{"compound": "hexagonal Nb2Y3Si3", "space_group": "#193", "method": "r2SCAN", "E_f [eV/atom]": -0.66}